Calculated properties

| Crystal | Case | Theory | Remark | Result |
|---|---|---|---|---|
| oxygen vacancy with added NH near the interface of orthorhombic HfO2(100) on amorphous SiO2 | in o-HfO2, 0.7 Å away from interface 1 | DFT-r2SCAN | one site in one model; a metastable level in HSE06; the passivant doesn't stay bonded at the defect; its depth differs with its charge; the same calculation in HSE06 missed its lab check | ε(+4/+3) − E_VBM (orthorhombic HfO2) 1.45 eV; ε(+3/+2) − E_VBM (orthorhombic HfO2) 1.14 eV; ε(+2/+1) − E_VBM (orthorhombic HfO2) 1.76 eV |
| H_i near the o-HfO2(100)/a-Al2O3 interface | 3.5 Å inside a-Al2O3 from interface 1, coordinated by 1 O (q = +1) or 2 Al (q = -1) | DFT-HSE06 | one site in one model; a metastable level; its depth differs with its charge; this method missed its lab check | ε(+1/0) − E_VBM (orthorhombic HfO2) 5.77 eV; (+1/0) thermodynamic charge transition level referenced to the conduction-band minimum of orthorhombic HfO2, positive downward 0.27 eV; (+1/0) charge transition level above the a-Al2O3 VBM 5.33 eV; depth of the (+1/0) defect level below the conduction band edge of amorphous Al2O3 0.11 eV |